Computed values

1. low-density non-crystalline InGaZnO4 (mass density 4.75 g/cm³), O atom (neighbours Ga at 1.91 Å (which has 4 O), Zn at 2.02 Å (4 O), In at 2.18 Å (4 O), In at 2.21 Å (5 O); 3.13 Å from the defect) at an O vacancy with one H 3.1 Å away (charge 0; as H on metal; the missing O was bonded to 1 In, 1 Ga and 1 Zn; the metals nearest to the vacant site are In at 1.7 Å, Zn at 2.2 Å, Zn at 3.2 Å, In at 3.4 Å and Ga at 3.4 Å): r²SCAN (remark: not checked against measurements; a learned potential made the glass; this form is never the stable one in HSE06) oxygen-17 isotropic hyperfine coupling (HFC) -63.5 MHz, ¹⁷O hyperfine coupling A_xx (smallest-magnitude principal value) -52.5 MHz, principal ¹⁷O HFCC (middle in magnitude) -52.9 MHz, principal ¹⁷O HFCC (largest in magnitude) -85.1 MHz
2. amorphous In-Ga mixed oxide with a molar In-to-Ga ratio of 1:2, O atom (neighbours Ga at 1.85 Å (which has 4 O), Ga at 1.89 Å (4 O), Ga at 1.99 Å (4 O); 2.43 Å from the defect) at an O vacancy holding one H (charge 0; as H on metal; the missing O was bonded to 3 Ga; nearest metals Ga at 1.6 Å, Ga at 1.9 Å, Ga at 2.3 Å, In at 3.3 Å and In at 3.7 Å): HSE06 on r2SCAN geometries (remark: not checked against measurements; a learned potential made the glass; it may ionize in a larger cell; this form is never the stable one in HSE06) oxygen-17 isotropic hyperfine coupling (HFC) -92.0 MHz, ¹⁷O hyperfine coupling A_xx (smallest-magnitude principal value) -84.0 MHz, principal ¹⁷O HFCC (middle in magnitude) -85.0 MHz, principal ¹⁷O HFCC (largest in magnitude) -106 MHz
3. Ga2O3 in the amorphous state, O atom (neighbours Ga at 1.87 Å (which has 4 O), Ga at 1.88 Å (4 O), Ga at 1.89 Å (3 O); 3.6 Å from the defect) at an O vacancy holding one H (charge 0; as H on metal; the missing O was bonded to 3 Ga; nearest metals Ga at 1.9 Å, Ga at 2.1 Å, Ga at 2.3 Å, Ga at 3.1 Å and Ga at 3.1 Å): LAK on r2SCAN geometries (remark: not checked against measurements; a learned potential made the glass; this form is never the stable one in HSE06) oxygen-17 isotropic hyperfine coupling (HFC) -99.0 MHz, ¹⁷O hyperfine coupling A_xx (smallest-magnitude principal value) -90.0 MHz, principal ¹⁷O HFCC (middle in magnitude) -91.0 MHz, principal ¹⁷O HFCC (largest in magnitude) -117 MHz